Q: What does PBEsol give for a neutral copper-site vacancy (4-fold site) in Ti₃Cu₃S₈ (space group R3̄m) (28-atom cell, from the pure elements)?
A: The defect formation energy is 0.95 eV.

Task: estimate the MACE-MPA-0 (machine-learned potential) result for a neutral nickel-site vacancy (4-fold site) in TiCoNi₂Si₂ (space group P2₁/m) (24-atom cell, from the pure elements).
Answer: defect formation energy 1.65 eV

Task: estimate the r2SCAN+SOC result for the (100) surface of Zr6MoAg (space group C2/m) (7.0 Å film).
Answer: density of states within about 0.2 eV of the Fermi level 1.077 states/eV per atom

Q: What does r2SCAN give for the (010) surface of TlTaSe3 (space group Pnma) (5.4 Å film)?
A: The surface energy is 0.34 J/m2.

Task: estimate the r2SCAN result for a neutral oxygen-site vacancy (next to 1 Fe) in ScBiFe₂O₆ (space group Amm2) (30-atom cell) (remark: not the ground state; doubtful).
Answer: computed widest gap near the Fermi level 0.646 eV

Q: What does HSE06 give for LaAuS2 (space group Pmma)?
A: The computed widest gap near the Fermi level is 0.684 eV and the computed gap between filled and empty levels is 0.684 eV.

Q: What does HSE06 give for a tin-for-antimony substitution in Ti₄C₂SbP (space group P6̄m2) (1 in 4) (remark: doubtful: it includes the strain energy of another functional's geometry)?
A: The substitution energy is -0.27 eV.

Task: estimate the SevenNet-0 (machine-learned potential) result for SnHgS₂ (space group P1̄) (remark: doubtful; without LO-TO splitting).
Answer: top optical phonon 247 cm-1

Task: estimate the HLE17 result for a platinum-for-copper substitution in chalcopyrite CuAlSe₂ (space group I4̄2d) (1 in 8).
Answer: net spin moment of the cell 0.993 μB and largest spin moment on one atom 0.488 μB

Q: What does HSE06 give for Cd substituting for Mg (14-fold site) in Mg4Zn3 (space group P6/mmm) (1 in 24)?
A: The density of states within about 0.4 eV of the Fermi level is 0.272 states/eV per atom.

Q: What does LDA give for Pt₂Pd (110) (space group I4/mmm) (3.9 Å film)?
A: The work function is 5.92 eV.

Q: What does PBEsol+DMFT give for Fe₂CoGe (space group F4̄3m)?
A: The largest lasting moment of a d shell in the paramagnet is 2.460 μB and the largest instantaneous moment of a d shell is 2.684 μB.

Task: estimate the r2SCAN+D3(BJ) result for Hg₂ZnO₃ (space group Cmc2₁).
Answer: computed band gap 0.00 eV

Task: estimate the r2SCAN result for a film, in (101̄0) orientation, of KCoCl₃ (about 12 Å thick (on the ordered crystal's own axes), with Na for the outermost K) (remark: doubtful: the run may have ended in a false, metastable or unconverged electronic or spin state).
Answer: electron affinity 5.38 eV

Task: estimate the PET-OMat-S (machine-learned potential) result for a neutral tantalum-site vacancy in LaTaN₂O (space group Pmc2₁) (40-atom cell, from the pure elements).
Answer: defect formation energy 12.28 eV

Task: estimate the r2SCAN result for RbO₈ (100) (space group C2/m) (10.5 Å film) (remark: doubtful: it includes the strain energy of another functional's geometry).
Answer: surface energy 0.10 J/m2

Task: estimate the PET-OMAD-S (machine-learned potential) result for TlHClBr (space group Cm).
Answer: volume 34.0 Å³/atom

Q: What does r2SCAN-L give for YbPdIr (space group Imma) (remark: doubtful: the cell and its end members may not have kept one structure)?
A: The energy of mixing from YbIr2 and YbPd2 in the Fd-3m structure is 33.16 meV/atom.

Task: estimate the r2SCAN+D3(BJ) result for a chlorine-for-oxygen substitution (site 2 of 3) in Ba₃Ru₂O₇ (space group I4/mmm) (14.3% Cl).
Answer: density of states within about 0.4 eV of the Fermi level 0.341 states/eV per atom, spin polarisation near the Fermi level -51.72 %, net spin moment of the cell 3.253 μB and largest spin moment on one atom 1.321 μB

Task: estimate the PBEsol result for an antimony-for-phosphorus substitution (next to 4 In) in InGaPAs (space group P4̄m2) (1 in 8).
Answer: computed widest gap near the Fermi level 0.216 eV and computed gap between filled and empty levels 0.216 eV

Q: What does vdW-DF3-opt1 give for ordered Ba₂.₅Sr₀.₅Mg₂ (space group P4/mmm)?
A: The density of states within about 0.4 eV of the Fermi level is 1.105 states/eV per atom.

Q: What does PBEsol+DMFT give for TiNi₇ (space group P6̄m2)?
A: The largest lasting moment of a d shell in the paramagnet is 0.257 μB and the largest instantaneous moment of a d shell is 1.616 μB.

Task: estimate the PBEsol result for La₃IrNi₂Sn₃ (space group P6̄2m).
Answer: bulk modulus 99 GPa

Q: What does MS-PBEl give for a strontium-for-rubidium substitution in RbAgC₂ (space group P4/mmm) (1 in 8) (remark: doubtful: it includes the strain energy of another functional's geometry)?
A: The substitution energy is -0.24 eV.